Computed values

Formula; Space group; Case; Method; Bader charge of the K atom in charge state +1 [e]
argutite (germanium dioxide); -; K in an interstitial position; DFT (r2SCAN); 0.67
MgZn7Se8; F-43m, cubic; K in an interstitial position, atomically ordered alloy; DFT (r2SCAN); 0.67